- MgAl2Te4 in #82: derived from HSE06, and from the study of doping limits (r2SCAN+rVV10, against HSE06's band edges) doping-limit window width 1.43 eV
- Ta3B4As2 in #71: r2SCAN ΔE_f -0.5 eV/atom
- Na2Li9Ti19WB48 in #160: r2SCAN ΔE_f -0.9 eV/atom
- LiGe6(BF4)N6F6 in #4: a fit to the RPA's screening (on r2SCAN's bands) screening parameter 1.29 Å⁻¹
- OsIrSiP7 in #4: r2SCAN crystallographic density D_x 6.51 g/cm3, energy above the convex hull of competing phases 47 meV/atom, cohesive energy E_c 4.87 eV/atom
- ZnMnN2 in #156: r2SCAN bulk modulus B_0 214 GPa
- MgPd in P4/mmm: r2SCAN crystallographic density D_x 6.93 g/cm3, cohesive energy E_c 3.62 eV/atom, DOS(E_F) 0.323 per eV per atom
- potassium dititanate in #12: r2SCAN stabilisation energy of the self-trapped hole relative to the delocalised hole 0.75 eV, single-particle level of the hole polaron measured from the VBM 1.96 eV
- lithiotantite (LiTa3O8): r2SCAN crystallographic density D_x 8.20 g/cm3, energy above the convex hull of competing phases -11 meV/atom, cohesive energy E_c 7.06 eV/atom
- Ni2Cu3Al3 in Pn-3m: HSE06 calculated electronic band gap 0.0 eV
- silicon monoarsenide in #194: r2SCAN mean atomic volume 24 Å3/atom
- ordered Mg0.75Cd0.25Te (110) surface in #121, against: water: band alignment (HSE06, as a correction to r2SCAN+rVV10) height of the HSE06 conduction band edge above the water reduction level at pH 7 0.80 eV, HSE06 driving force for water oxidation at pH 7 0.97 eV, min(HER margin, OER margin) at pH = 7 (HSE06, most stable surface) 0.80 eV
- MgZn2As2 in P-3m1: G0W0 from r2SCAN (with r2SCAN's spin-orbit coupling added) calculated lowest direct G₀W₀ quasiparticle gap including SOC 1.61 eV, calculated ΔE_g (direct minus fundamental, SOC-corrected G0W0) 0.82 eV
- TiV2MoO10 in #4: r2SCANh calculated smallest valence-to-conduction band separation at the same k-point 3.18 eV, crystallographic density D_x 3.16 g/cm3, energy above the convex hull of competing phases 9 meV/atom
- Cs2ZrSnTe4 in #13: r2SCAN+rVV10 elastic shear modulus 17 GPa, modulus of elasticity 44 GPa
- Na2Zn11S12 in #115: r2SCAN crystallographic density D_x 3.92 g/cm3, energy above the convex hull of competing phases 15 meV/atom, cohesive energy E_c 3.16 eV/atom
- Rb4Nb9O16 in #8: r2SCAN mean atomic volume 14 Å3/atom
- Al2Si8C7N3 in P-4m2: r2SCAN ΔE_f -0.6 eV/atom
- AuGa24B7N32 in P1: HSE06 calculated electronic band gap 1.2 eV
- SrY4Si3O13 (0001) surface in #147: r2SCAN surface energy σ 0.9 J/m^2
- Ba8Lu3HfTa4O24 in #221, neutral V_O defect, O-rich conditions: r2SCAN formation energy 6.9 eV
- Ho14Si3As13 in P-3m1: r2SCAN ΔE_f -1.6 eV/atom
- Mg2GaF7 in #136: r2SCAN magnetization M 0.0 μ_B/atom
- LiCu2Cd4Ga3Se10 in C2: HSE06 calculated electronic band gap 1.4 eV